Simulation summary

AgInSnS4 (Imma); DFT (r2SCAN); mass density 4.92 g cm⁻³; energy above the lowest-energy combination of other phases -22 meV atom⁻¹; atomization energy per atom 3.47 eV atom⁻¹ [expt.: AgInSnS4 (cubic, Fd-3m): density = 4.91 g/cm³]
Ba2AgO (Cmme); r²SCAN+rVV10; mass density 4.89 g cm⁻³; atomization energy per atom 4.03 eV atom⁻¹; DOS at the Fermi level 0.456 per eV per atom
Sc4RuCu (I422); DFT-PBE; mass density 4.77 g cm⁻³; energy above the lowest-energy combination of other phases 53 meV atom⁻¹; atomization energy per atom 4.75 eV atom⁻¹; DOS at the Fermi level 1.53 per eV per atom
LiLaCdSb2 (Cmc21); r²SCAN+rVV10; mass density 6.10 g cm⁻³; energy above the lowest-energy combination of other phases 35 meV atom⁻¹; atomization energy per atom 3.40 eV atom⁻¹
Mg7H12F2 (Cm); DFT (r2SCAN); mass density 1.14 g cm⁻³; energy above the lowest-energy combination of other phases 60 meV atom⁻¹; atomization energy per atom 2.70 eV atom⁻¹
SrBeAsP (P21/m); DFT (r2SCAN); mass density 4.21 g cm⁻³; energy above the lowest-energy combination of other phases 27 meV atom⁻¹; atomization energy per atom 3.81 eV atom⁻¹; DOS at the Fermi level 0.01 per eV per atom
Sr2Zn2I (P63/mmc); r²SCAN+rVV10; mass density 4.69 g cm⁻³; atomization energy per atom 2.54 eV atom⁻¹
Rb7Au3W2O8 (P-3m1); r²SCAN+rVV10; mass density 5.62 g cm⁻³; energy above the lowest-energy combination of other phases 80 meV atom⁻¹; atomization energy per atom 4.52 eV atom⁻¹